{"compound": "monoclinic FeTi(PO4)2", "space_group": "P21/m", "method": "r2SCAN+U", "closest P–O contact distance [Å]": 1.49, "closest Ti–O contact distance [Å]": 1.89, "closest Fe–O contact distance [Å]": 1.96}
{"compound": "orthorhombic ordered Hf0.5Zr0.5Al", "space_group": "Amm2", "method": "DFT (r2SCAN)", "remark": "metallic, and in good metals electrons carry most of the heat", "κe (Wiedemann–Franz, 300 K) [W/(m K)]": 27, "Pugh ratio (K/G)": 1.53, "compressional wave velocity [km/s]": 5.66, "vt [km/s]": 3.34, "average sound velocity [km/s]": 3.70, "Debye temperature θD [K]": 412, "minimum lattice contribution to the thermal conductivity [W/(m K)]": 0.96}
{"compound": "tetragonal Y5AuGa2", "space_group": "I4/mcm", "method": "DFT (r2SCAN)", "calculated Eg [eV]": 0.0}
{"compound": "LaGa3Ge", "space_group": "Cmcm", "method": "DFT (r2SCAN)", "plasma energy ħω_p [eV]": 4.95, "root mean square (RMS) electron velocity on the Fermi surface [×10⁵ m/s]": 7.22, "interconnect figure of merit ρλ [×10⁻¹⁶ Ω m²]": 15.7, "smallest principal plasma frequency [eV]": 4.42, "largest principal value of ωp [eV]": 5.80, "ρλ along the most favorable axis [×10⁻¹⁶ Ω m²]": 11.7}